Computed values

An O atom (bonded to 3 Ga; to 3 Ga and 1 Zn without the defect; 1.96 Å from the defect) at an O vacancy (charge +2; the missing O was bonded to 1 In, 1 Ga and 1 Zn; nearest metals Zn at 2.0 Å, Ga at 2.3 Å, In at 2.5 Å, Ga at 3.1 Å and Ga at 3.3 Å) in InGaZnO4 in the amorphous phase was studied in r²SCAN (remark: not checked against measurements; a learned potential made the glass; without the cell's charged background, about 0.2 eV higher per unit of positive charge; with the core hole its sign may differ), where its initial-state O 1s binding-energy shift (relative to its element's mean in the defect-free film) equals 1.48 eV and its initial-state O 1s binding-energy shift (relative to the same atom without the defect) equals 0.87 eV.